Simulation summary

B4PAsSb2(11-20) (R3m), 8.7 Å film | HISS | electron affinity: 4.31 eV
Si2Te, atomically thin sheet | MS2 | electron affinity: 4.20 eV
In2GaAs2Sb(1 0 0) (I-4m2), 6.4 Å film | DFT (PBEsol) | electron affinity: 4.50 eV
RbTlCdSe2(0 1 0) (C2/m), 8.8 Å film | DFT (r2SCAN) | electron affinity: 2.07 eV
ordered Sn0.25Si0.25Ge0.5(10-10) (P-3m1), 14.3 Å film, hydrogen-capped | DFT (PBEsol) | electron affinity: 4.13 eV
ordered In0.5Al0.5Se(0 0 1) (C2/c), 17.2 Å film | DFT (PBEsol) | electron affinity: 4.19 eV
CaMg5As4(11-20) (P-3m1), 8.6 Å film | rev-vdW-DF2 | electron affinity: 3.70 eV
ordered Ga0.75Al0.25P0.25Sb0.75(11-20) (P3m1), 10.5 Å film | DFT (r2SCAN) | electron affinity: 3.88 eV
ordered SrS0.8Se0.2(1 0 0) (C2/m), 6.1 Å film | DFT (r2SCAN) | electron affinity: 2.71 eV
Sr2GaNbO6(1 0 0) (I4/m), 11.1 Å film | DFT (r2SCAN) | electron affinity: 2.85 eV
YAl3O6(1 0 0) (C2/c), 9.6 Å film | HSE12s | electron affinity: 1.91 eV
Ra2TeF2(1 0 0) (I4/mmm), 8.9 Å film | HSE12s | electron affinity: 1.71 eV
Bi2InS4Cl(0 1 0) (C2/m), 7.8 Å film | DFT (PBEsol) | electron affinity: 4.26 eV
Sc2S3(1 0 0) (Fddd), 3.7 Å film | hybrid DFT (HSE06) | electron affinity: 3.77 eV
LiAuP2(0 1 0) (C2/m), 4.8 Å film | DFT (r2SCAN) | electron affinity: 3.34 eV
AsSBr (P21/m), atomically thin sheet, 1 layer | TASK | electron affinity: 4.33 eV
Cd2STe (Pmc21), (010) surface, 7.5 Å film | DFT (r2SCAN) | electron affinity: 4.12 eV
K2NiF4-type K2ZnF4(0 0 1), 13.0 Å film | DFT (PBEsol) | electron affinity: 1.10 eV
wurtzite CuH(11-20), 8.5 Å film | DFT (LDA) | electron affinity: 4.08 eV
CsKZn2As2 (P-3m1), (11-20) surface, 8.4 Å film | DFT (r2SCAN) | electron affinity: 2.09 eV
MgI2 (R-3m), atomically thin sheet, 1 layer | r²SCAN+D3(BJ) | electron affinity: 2.44 eV
Cs2Cd2SPo2(0 1 0) (C2/m), 11.8 Å film | DFT (PBEsol) | electron affinity: 3.15 eV
zinc-blende BP (F-43m), (110) surface, 14.4 Å film | DFT (LDA) | electron affinity: 5.43 eV
Mg3SSe2 (Immm), (100) surface, 9.5 Å film | DFT (PBEsol) | electron affinity: 3.88 eV
MgTe2(0 1 0) (Pnnm), 7.0 Å film | DFT (r2SCAN) | electron affinity: 4.03 eV
MgCd3Zn2S6(10-10) (P31m), 12.0 Å film | r²SCAN+D4 | electron affinity: 3.83 eV
CsYCdBr6(11-20) (P312), 14.3 Å film | DFT (r2SCAN) | electron affinity: 3.50 eV
ordered Cd0.75Zn0.25S0.25Te0.75(11-20) (R3m), 11.0 Å film | DFT (r2SCAN) | electron affinity: 3.90 eV
Mo2STe3 (C2/m), sheet, 1 layer | HISS+SOC (remark: doubtful) | electron affinity: 4.21 eV
Sr2Cu2ZnO2Se2 (I4/mmm), (100) surface, 8.1 Å film | DFT (LDA) | electron affinity: 3.43 eV
PdAgF4(0 0 1) (P21/c), 11.2 Å film | HISS+SOC | electron affinity: 7.65 eV
ordered Zr0.75Ti0.25SSe, atomically thin sheet | DFT (PBEsol) | electron affinity: 5.44 eV